Simulation summary

Crystal, Symmetry, Case, Theory, Remark, Result
wurtzite GaN, P63mc, "As on Ga's site, charge +1, spin 1/2, about C3v symmetry, nucleus: Ga with 4 N at 1.93 to 2.01 Å, 3.86 Å from the atom with the most spin, mean of 6 alike", DD-PBE0 on HSE06 geometries, this charge is never the stable one, C_Q(⁶⁹Ga) 18.2 MHz; local spin population from Voronoi analysis 0.001 electrons
amorphous Si3N4 with surface densities of 4.3 NH2 and 4.3 NH per nm², -, "RuO4 adsorbed on a full inhibitor layer of acetylacetone (enol) (bound by Hacac + NH2* → C5H7O2* + NH3; 3.4 per nm²), less one molecule per cell,, at a gas pressure of 10 Pa, in a 1.16 nm² simulation cell", transition-state theory on rev-vdW-DF2//r²SCAN+rVV10, not checked against measurements; one patch of a glass that a learned potential made; the slab has a lower form; with estimated vibrations, "log10 θ_eq of the intact molecule at 250 °C, neglecting reactions -7.6"
alpha-alumina, -, "vacancy on the Al sublattice complexed with C substituting for Al, +1 charge state, S = 3/2, symmetry close to C1", DD-PBE0 on HSE06 geometries, a state with opposed spins is lower; the ground state is unsure, net unpaired spin on all aluminum atoms combined -0.05 electrons; net unpaired spin on all carbon atoms combined 0.00 electrons; net unpaired spin on all oxygen atoms combined 3.05 electrons
surface step CHNH2(ads) → CHNH(ads) + H(ads) on CsCl-structured RuSi(110) with mixed Ru/Si termination, -, -, optB88-vdW//rev-vdW-DF2, not checked against measurements, "reaction energy relative to isolated adsorbed species, without coadsorbate interactions 0.15 eV"
rock-salt mercury telluride, -, relaxed using the r2SCAN functional, HSE06, "without dispersion, so weakly bound layers or chains may lie too far apart; the lattice has imaginary phonons at 295 K in one or more functionals", Sharvin conductance per unit area through the (001) plane 0.547 ×10¹⁵ S/m²; Sharvin conductance per unit area through the (110) plane 0.604 ×10¹⁵ S/m²; Sharvin conductance per unit area through the (111) plane 0.616 ×10¹⁵ S/m²
tetragonal P42/nmc Hf0.5Zr0.5O2 with Sn substituting 6.25% of the cations, -, "epitaxially strained to the (001) plane of the polar phase at -2% biaxial strain, in its own lowest-energy orientation, single Hf15Zr15Sn2O64 SQS", LDA, not checked against measurements, "smallest pseudocubic lattice constant 4.896 Å; intermediate pseudocubic lattice constant 5.097 Å; max(a_pc, b_pc, c_pc) 5.143 Å"
gas-phase DEA reaction SnCl2(NH2) + e⁻ → SnCl(NH2)⁻ + Cl, -, -, ωB97M-V//ωB97X-D3(BJ), not checked against measurements, thermodynamic threshold (T = 0 K) 1.08 eV
elementary step ZnI2* + * → ZnI* + I* on Mo(110), -, -, RPBE//rev-vdW-DF2, "the barrier may be far too high, as the path may not begin at the reactant's lowest pose; the path may not begin at the reactant's pose; no saddle, as the path falls straight to the products", energy of the highest point on the proposed path relative to the gas-phase reactant -1.97 eV
amorphous In-Ga-Zn oxide (In:Ga:Zn = 4:1:1), -, H on metal at interstitial H (charge -1), LAK on r²SCAN geometries, "such values missed their lab check, which had only other elements; a learned potential made the glass; some sites aren't minima in HSE06; some sites include a lasting rearrangement of the glass; most sites probably have a lower form", "avg. absolute ²H QCC (C_Q, 16 sites) 0.055 MHz; smallest ²H NMR quadrupolar coupling magnitude C_Q in a set of 16 sites 0.029 MHz; upper end of the range of ²H C_Q magnitudes at 16 sites 0.080 MHz; 1σ width of the distribution of ²H quadrupolar coupling (C_Q) magnitudes over 16 sites 0.016 MHz; size of the quadrupole coupling C_Q of ²H (mean over the 5 sites where it's bonded to 2 In) 0.058 MHz; size of the quadrupole coupling C_Q of ²H (mean over the 3 sites where it's bonded to 2 In and 1 Zn) 0.040 MHz"
gaseous S(OH)(OEt)⁺, -, "doublet, cation of: ethoxo(hydroxo)sulfur", ωB97X-D3(BJ), -, vibrational zero-point energy 2.333 eV
gaseous CHF2CF2CHF2, -, "name: 1,1,2,2,3,3-hexafluoropropane", B2GP-PLYP-D3(BJ)//ωB97X-D3(BJ), not checked against measurements; the ion is at best metastable, adiabatic electron affinity EA_ad (anion fragments into a weakly bound complex) 0.01 eV
"near-interfacial V_O defect containing 2 added H atoms, a-Al2O3 on a-In3GaZn2O8", -, "z = 0.4 Å into amorphous Al2O3, with z = 0 at interface 2", HSE06, one site in one model, "net spin moment, q = +2 0.00 Bohr magnetons"
"CO2-adsorbed α-cristobalite SiO2 (101) surface, 4.9 single silanol groups/nm²", -, "not dissociated, surface concentration 0.61E14 cm-2", r²SCAN+rVV10, this method missed its lab check, adsorption energy (negative if bound) -0.32 eV
interstitial H near the interface of pseudomorphic Si0.75Ge0.25 on Si(001), -, "1.3 Å into the Si from interface 1, bonded to 2 Si at charge +1, bonded to 1 Si at charge -1", HSE06, one site in one model; this method missed its lab check, "E(+1/-1) − E_V, with E_V of Si0.75Ge0.25 0.52 eV; thermodynamic transition level (+1/-1), energy below the conduction band edge of Si0.75Ge0.25 0.39 eV; +1/-1 CTL with respect to the VBM of Si 0.78 eV; (+1/-1) charge transition level below the CBM of Si 0.34 eV"
MoF3* → MoF2* + F* on the Si-terminated Mo5Si3(110) surface, -, -, optB88-vdW//rev-vdW-DF2, this method puts whole depositions too far uphill, "reaction energy relative to isolated adsorbed species, without coadsorbate interactions -0.32 eV"
aqueous Si-N acid hydrolysis of Si(NH2)3-NHSi(NH2)3 (SiN cluster model) with H3O⁺, -, "with 3 extra explicit water molecules and 1 M etchant, via an associative route", ωB97M-V/SMD//B3LYP-D4, this method missed its lab check, ΔG of adduct intermediate IM4 with respect to the separate reactants at 25 °C -25.6 kJ/mol; free energy of intermediate 5 (adduct) at 25 °C with respect to the separated reactants -65.6 kJ/mol; ΔG(isolated reactants → TS6) at 25 °C with the Si-N bond breaking in TS6 -38.2 kJ/mol; free energy of the product complex with respect to the isolated reactants at 25 °C -126.2 kJ/mol
"In-Ga-Zn oxide (amorphous, 2:2:1 metal atomic ratio)", -, "O atom (bonded to 2 Ga and 1 Zn; 2.61 Å from the defect) at interstitial H (charge +1; as a hydroxyl; nearest metals Ga at 2.5 Å, In at 2.7 Å, Ga at 2.8 Å, Zn at 2.8 Å and In at 2.9 Å)", r2SCAN, such values missed their lab check; a learned potential made the glass, ¹⁷O quadrupolar coupling constant C_Q 5.55 MHz; EFG asymmetry parameter η 0.57
amorphous In-Ga-Zn oxide (In:Ga:Zn = 1:2:1), -, "O atom (bonded to 1 In, 1 Ga and 1 Zn; 2.84 Å from the defect) at an O vacancy (charge +2; the missing O was bonded to 2 Ga and 1 Zn; nearest metals Zn at 2.1 Å, Ga at 2.7 Å, Ga at 2.9 Å, Ga at 3.3 Å and Ga at 3.3 Å)", r2SCAN, "not checked against measurements; a learned potential made the glass; includes a lasting rearrangement of the glass; without the cell's charged background, about 0.2 eV higher per unit of positive charge; with the core hole its sign may differ", "O 1s binding energy shift without final-state effects, relative to the O average in the defect-free film 0.30 eV; ΔE_B(O 1s, initial state) with respect to the same site in the defect-free cell 0.31 eV"
diamond cubic Si, Fd-3m, "Au on Si's site next to interstitial H, charge 0, Cs symmetry, local vibrational mode: the 2nd highest of 2, mainly a stretch of Si-H", r2SCAN, "the ground state's spin is unsure; less sure, as it changed much in a smaller cell", mode kinetic energy fraction on the defect H 0.95; fractional contribution to the mode kinetic energy from a Si neighbour 1.69 Å away from the H of the defect 0.05; angle between ⟨100⟩ and the displacement of the defect H atom 25 degrees
gas-phase reaction HfCp2(NMe2)2 → HfCp2(NMe2) + NMe2, -, -, a collision-limit estimate on ωB97M(2)//PBE0-D3(BJ), not checked against measurements, log₁₀ of the upper-bound high-pressure-limit rate coefficient in s⁻¹ at 200 °C -14.9; log₁₀ of the upper-bound high-pressure-limit rate coefficient in s⁻¹ at 300 °C -8.8; log₁₀ of the upper-bound high-pressure-limit rate coefficient in s⁻¹ at 400 °C -4.6
the gas-phase ion-pair formation e⁻ + CoHCl → CoCl⁺ + H⁻ + e⁻, -, -, B2GP-PLYP-D3(BJ)//ωB97X-D3(BJ), not checked against measurements, thermodynamic threshold (T = 0 K) 10.81 eV
ruthenium (Ru), P6_3/mmc, "aluminum impurity atom on the (0001) facet, (01-19) vicinal surface, no reconstruction, A/B step alternation, avg. terrace width 10.5 Å, B step (close-packed edge, triangular microfacet), 1 Al per 8.1 Å of step length, E = 0 for Al on a top-layer Ru site at mid-terrace", RPBE on rescaled PBEsol geometries, not checked against measurements, "site energy of the solute embedded in the step edge in place of one ruthenium atom -0.03 eV; substitutional site energy at a surface-layer Ru position at the step bottom 0.57 eV; energy of the adatom site at the step, with the extra Ru atom at its bulk chemical potential 0.47 eV; site energy as a terrace adatom (extra Ru atom referenced to the bulk) 1.21 eV"
titanium nitride (TiN), Fm-3m, "Cl_i diffusion, at the highest saddle point of the 3D migration path, Cl with 4 N and 4 Ti neighbors and host N off-site, while at the energy minimum Cl displaces one N and sits on its site", r2SCAN, -, minimum Cl-N distance 2.02 Å; minimum Cl-Ti distance 2.14 Å; Cl–vacancy distance (vacancy on the nearest ideal N site) 1.17 Å; jump length of Cl 1.21 Å
3C-silicon carbide, -, "vacancy on the C sublattice complexed with B substituting for C, ground-state configuration in each charge state", DD-r²SCAN, not checked against measurements, "relaxation volume in charge state -1 with the Fermi level at the valence band maximum 2.9 Å^3; defect relaxation volume in charge state -1 at E_F = E_CBM 3.2 Å^3; minimum dE_f/dε over defect orientations for biaxial tensile strain in the (001) plane, q = -1, E_F at the VBM -199 meV/%; biaxial strain coefficient of the defect formation energy ((001) plane, tensile positive), highest value over all orientations, charge state -1, Fermi energy at the valence-band edge 230 meV/%; lowest slope of formation energy vs. tensile strain among defect orientations, uniaxial stress along [110], charge -1, Fermi level at the valence band maximum -115 meV/%; max ∂E_form/∂ε for [110] uniaxial stress, tension positive, maximum taken over orientations, charge state q = -1, ε_F = VBM 133 meV/%"